gaseous SeH(SMe) (name: hydrido(methanethiolato)selenium) was studied in ωB97M-V without VV10//ωB97X-D3(BJ), where its μ$_{tot}$ equals 1.53 D.
Within B2GP-PLYP-D3(BJ)//ωB97X-D3(BJ), the ionizing collision of an electron with a free TiCl$_{3}$Br molecule producing TiCl$_{3}$ + Br⁺ + 2e (remark: not checked against measurements) is found to have a thermodynamic threshold (T = 0 K) of 15.09 eV.
Within r²SCAN+rVV10, the reaction SnH3* → SnH* + H2(g) (elimination from an adsorbed fragment; the group's H leaves with one of its own H atoms) at the two atoms of one dimer (Ge-SnH3 and Ge-H) on H/Ge(001)-(2×1), H-covered everywhere but the reaction site (surface cell area 2.56 nm²) (remark: the surface rearranged as it relaxed) is found to have a zero-point correction to the activation barrier of -0.08 eV and a ZPE contribution to the reaction energy, taken to the separated products of -0.10 eV.
Within scalar-relativistic MP2, an isolated In⁰–Cs⁰ atom pair (lowest potential curve found, separated-atom asymptote set to zero) (remark: not checked against measurements) is found to have a pair potential V(r) at r = 1 Å of 312.1 eV, a pair potential V(r) at r = 1.1 Å of 202.8 eV, a pair potential V(r) at r = 1.2 Å of 135.1 eV, a pair potential V(r) at r = 1.3 Å of 92.20 eV, a pair potential V(r) at r = 1.4 Å of 64.16 eV and a pair potential V(r) at r = 1.5 Å of 45.26 eV.
the gas-phase ligand exchange RuOF4 + SiH3N(CH3)2 → RuO(N(CH3)2)F3 + SiH3F was studied in ωB97M-V//ωB97X-D3(BJ) (remark: not checked against measurements), where its ΔH‡ (298 K, singlet path, vs. separated reactants) equals -99.7 kJ mol⁻¹.
Si (Fd-3m) doped with 1.85 at.% substitutional Sb (9.2×10²⁰ cm⁻³) (periodic dopants in the neutral charge state, lattice vectors of the r2SCAN-relaxed undoped host, spin-orbit effects omitted) was studied in HSE06 on r²SCAN geometries (remark: this method missed its lab check), where its optical effective mass of the undoped host in the rigid-band approximation at the same electron concentration equals 0.355 mₑ and its ħω_p (unscreened, undoped host in the RBA, equal electron density) equals 1.89 eV.
Within harmonic transition-state theory on rev-vdW-DF2, Al(CH$_{3}$CH(CH$_{2}$)CH$_{3}$)3F* + RhF$_{5}$* → Al(CH$_{3}$CH(CH$_{2}$)CH$_{3}$)2F* + Rh(CH$_{3}$CH(CH$_{2}$)CH$_{3}$)F$_{5}$* on the Al/Rh-terminated RhAl(110) surface (remark: this method missed its lab check on barriers; a lower path, on which other bonds change too, may exist; only an estimate, as no saddle converged; a reactant or product has no intact minimum) is found to have a log10 of the forward rate constant in s⁻¹ at 200 °C, per site at unit coverages of -12.6, a log10 of the forward rate constant in s⁻¹ at 300 °C, per site at unit coverages of -8.4 and a log10 of the forward rate constant in s⁻¹ at 400 °C, per site at unit coverages of -5.5.
the gas-phase reaction SiI3OC(CH3)(CHC(CH3)(O)) → CH3CCC(CH3)O + SiI3OH was studied in rev-vdW-DF2//PBE0-D3(BJ) (remark: the same calculation in ωB97M-V missed its lab check on main-group barriers), where its ΔH‡_298 (single step) equals 284.0 kJ mol⁻¹.